DFT results

Task: estimate the r2SCAN+D4 result for Bi3O4Br (space group P4/mmm, No. 123).
Answer: formation energy from the elements -1.37 eV per atom

Task: estimate the r2SCAN result for Mg3Sr3As4P2 (space group P-62m) (remark: doubtful: the cells may differ in a second way, such as a distortion that only some of them made, so their differences needn't come from the stated change).
Answer: formation energy from the elements -0.90 eV per atom

Q: What does PBEsol give for Rb2Mg3GeP4 (space group C222)?
A: The Hill shear modulus is 16.42 GPa, the VRH-averaged elastic modulus E is 40.81 GPa, the isotropic Poisson ratio (VRH) is 0.243, the longitudinal wave speed cL in a polycrystal is 4.067 km/s, the isotropic aggregate VS is 2.370 km/s and the Debye temperature from elastic constants is 267.6 K.

Task: estimate the HISS result for VMo2S5Se (space group P3m1, No. 156) (using the WMo2S5Se cell parameters).
Answer: highest spin moment of any atom 1.145 μ_B